First-principles data

1. InGaZnO4 in the amorphous phase, In atom (bonded to 6 O; 3.51 Å from the defect) at an O vacancy holding one H (charge -1; as H on metal; the missing O was bonded to 1 In, 1 Ga and 2 Zn; nearest metals Ga at 2.0 Å, In at 2.1 Å, Zn at 2.3 Å, Zn at 2.4 Å and In at 3.6 Å): HSE06 on r2SCAN geometries (remark: such values missed their lab check, which had only other elements; a learned potential made the glass; it may ionize in a larger cell; metals trap two of the electrons, and in HSE06 such forms are almost never as stable as charge +1) ¹¹⁵In NQCC (C_Q) -148 MHz